{"compound": "reaction MoCl5(NiPr2)(g) + e⁻ → MoCl5⁺(g) + NiPr2(g) + 2e⁻", "method": "B2GP-PLYP-D3(BJ)//ωB97X-D3(BJ)", "remark": "not checked against measurements", "0 K thermochemical limit for the reaction [eV]": 10.06}
{"compound": "gas-phase electron-impact dissociative ionization Mn(CF3)(CO)5 + e⁻ → CF3⁺ + Mn(CO)5 + 2e⁻", "method": "r²SCAN-D4//ωB97X-D3(BJ)", "remark": "not checked against measurements", "0 K thermochemical limit for the reaction [eV]": 11.34}
{"compound": "reaction Cr(CO)4(NH3)(g) + e⁻ → Cr(CO)4⁺(g) + NH3(g) + 2e⁻", "method": "ωB97M-V//ωB97X-D3(BJ)", "remark": "not checked against measurements; far from the other functionals; a ground state's spin is unsure", "0 K thermochemical limit for the reaction [eV]": 7.53}
{"compound": "gas-phase ion-pair formation e⁻ + ZrCl2(OMe)2 → ZrCl2(OMe)⁺ + OCH3⁻ + e⁻", "method": "CCSD(T)//ωB97X-D3(BJ)", "remark": "not checked against measurements", "0 K thermochemical limit for the reaction [eV]": 10.67}
{"compound": "gas-phase dissociative electron attachment e⁻ + RuH(iPr-amd)(CO)2 → RuH(iPr-amd)(CO)⁻ + CO", "system": "iPr-amd: N,N'-diisopropylacetamidinato", "method": "B2GP-PLYP-D3(BJ)//ωB97X-D3(BJ)", "remark": "not checked against measurements", "0 K thermochemical limit for the reaction [eV]": 0.91}
{"compound": "the gas-phase dissociative ionization e⁻ + VCl3(OEt) → VCl2(OEt)⁺ + Cl + 2 e⁻", "method": "CCSD(T)//ωB97X-D3(BJ)", "remark": "not checked against measurements; some of this molecule's thresholds have a large triples correction", "0 K thermochemical limit for the reaction [eV]": 11.48}
{"compound": "gas-phase dissociative ionization e⁻ + Ni(NMe2) → Ni + NMe2⁺ (rearranged) + 2 e⁻", "method": "B2GP-PLYP-D3(BJ)//ωB97X-D3(BJ)", "remark": "not checked against measurements; the double hybrid and the other functionals disagree; spin-contaminated; an electronic state is unsure", "0 K thermochemical limit for the reaction [eV]": 7.06}
{"compound": "gas-phase dissociative electron attachment e⁻ + Se(NEt2)(OH) → Se(NEt2)⁻ + OH", "method": "CCSD(T)//ωB97X-D3(BJ)", "remark": "not checked against measurements", "0 K thermochemical limit for the reaction [eV]": 1.05}
{"compound": "gas-phase ion-pair formation e⁻ + P(NH2)(NHtBu)2 → P(NH2)(NHtBu)⁻ + NHtBu⁺ (rearranged) + e⁻", "method": "r²SCAN-D4//ωB97X-D3(BJ)", "remark": "not checked against measurements", "0 K thermochemical limit for the reaction [eV]": 7.60}
{"compound": "the gas-phase dissociative electron attachment e⁻ + LaCl2(OtBu) → LaCl(OtBu)⁻ + Cl", "method": "r²SCAN-D4//ωB97X-D3(BJ)", "remark": "not checked against measurements", "0 K thermochemical limit for the reaction [eV]": 4.40}
{"compound": "gas-phase dissociative electron attachment e⁻ + MnCp(CO)2(PH3) → MnCp(CO)(PH3)⁻ + CO", "method": "r²SCAN-D4//ωB97X-D3(BJ)", "remark": "not checked against measurements; the double hybrid and the other functionals disagree", "0 K thermochemical limit for the reaction [eV]": 1.49}
{"compound": "gas-phase ion-pair formation e⁻ + Ga(NH2)(NHtBu)2 → Ga(NHtBu)2⁺ + NH2⁻ + e⁻", "method": "r²SCAN-D4//ωB97X-D3(BJ)", "remark": "not checked against measurements", "0 K thermochemical limit for the reaction [eV]": 8.85}
{"compound": "gas-phase ion-pair formation e⁻ + Sb(NMe2)2 → Sb(NMe2)⁻ + NMe2⁺ (rearranged) + e⁻", "method": "B2GP-PLYP-D3(BJ)//ωB97X-D3(BJ)", "remark": "not checked against measurements", "0 K thermochemical limit for the reaction [eV]": 6.84}
{"compound": "gas-phase dissociative ionization e⁻ + PhNMe2 → C7H8N (SMILES C[N]c1ccccc1) + CH3⁺ + 2 e⁻", "system": "parent molecule: N,N-dimethylaniline", "method": "CCSD(T)//ωB97X-D3(BJ)", "0 K thermochemical limit for the reaction [eV]": 12.77}
{"compound": "gas-phase dissociative ionization e⁻ + CoEt(CO)4 → Co(CO)4⁺ + C2H5 + 2 e⁻", "method": "B2GP-PLYP-D3(BJ)//ωB97X-D3(BJ)", "remark": "not checked against measurements; the double hybrid and the other functionals disagree; a ground state's spin is unsure", "0 K thermochemical limit for the reaction [eV]": 10.51}
{"compound": "the gas-phase dissociative ionization e⁻ + Hf(EtCp)(NMe2) → Hf(EtCp) + NMe2⁺ (rearranged) + 2 e⁻", "method": "r²SCAN-D4//ωB97X-D3(BJ)", "remark": "not checked against measurements", "0 K thermochemical limit for the reaction [eV]": 9.73}